Simulation summary

PBE+D3(BJ) predicts that Al3 As2 Ga3 Sb4 (space group Cm, #8) has an energy of formation of -0.16 eV per atom.
PBE predicts that Co1 F3 (space group Pm-3m, #221) has an energy of formation of -1.69 eV per atom. In the lab, Co1 F3 (R-3c) shows a formation enthalpy of -185 kcal/mol (298 K).
SevenNet-0 (machine-learned potential) predicts that a sheet of ZrSe2 has an energy of formation of -1.33 eV per atom.
PBEsol gives SiIn (space group I-4m2) an energy of formation of 0.35 eV per atom.